Formula & Space group & Case & Theory & Remark & Result \\
\hline
CuAu3Li16 & I4/m & - & HSE06 & doubtful: it includes the strain energy of another functional's geometry & formation energy -0.2 eV/atom \\
Pd$_{2}$Ge$_{3}$ & Pnma & Co substituting for Pd (6-fold site), 12.5% Co & rVV10 & - & density of states within about 0.4 eV of the Fermi level 0.337 states/eV per atom \\